monoclinic BiAlTe₃ (001) (P2₁/m), t_film = 21.4 Å; HLE17; ionization potential: 5.17 eV
Al6Ge5 (R-3c), Sn substituting for Al, 1 in 24; vdW-DF2 (remark: doubtful: it includes the strain energy of another functional's geometry); substitution energy: 1.26 eV
orthorhombic La₄NiGa₃ (Pmm2), zirconium incorporated on the lanthanum sublattice (ZrLa) (9-fold site), 1 of 16 replaced; SOGGA; density of states within about 0.4 eV of the Fermi level: 1.014 states/eV per atom
hexagonal LaY₂In₆ (10-10) (P6/mmm), t_film = 14.7 Å; PBEsol; theoretical band gap: 0.00 eV
rhombohedral PtPd₃In₄ (R3), cobalt incorporated on the palladium sublattice (CoPd), 1 of 12 replaced; r2SCAN+rVV10; spin polarisation near the Fermi level: -9.61 %; net spin moment of the cell: 1.823 μB; largest spin moment on one atom: 1.804 μB
LaRhSn3 (I4mm), neutral B interstitial, 25-atom cell, from the pure elements; LDA (remark: doubtful: it includes the strain energy of another functional's geometry); formation energy: 1.84 eV
orthorhombic Sr₂Mg₅Si₃ (Cmm2); rMS-RPBEl; density of states within about 0.4 eV of the Fermi level: 0.253 states/eV per atom
tetragonal TiRh₅Zn₂ (100) (I4/mmm), t_film = 5.9 Å; r2SCAN; work function: 4.81 eV
orthorhombic RuSnPb (Ima2); SevenNet-l3i5 (machine-learned potential); volume: 21.5 Å³/atom
tetragonal MgMoRh₂ (P4/mmm), neutral magnesium antisite on the molybdenum site (MgMo), 32-atom host supercell; r2SCAN; mean outward shift of the defect site's first shell of neighbours: 0.021 Å; largest shift of a host atom: 0.102 Å
monoclinic Mg₇PbGe₄ (Cm), two widely spaced dopants; r2SCAN; density of states within about 0.4 eV of the Fermi level: 0.220 states/eV per atom
orthorhombic CoNi₃Cu₂ (Pmn2₁); EAM (force field) (remark: without LO-TO splitting); highest zone-center phonon: 305 cm-1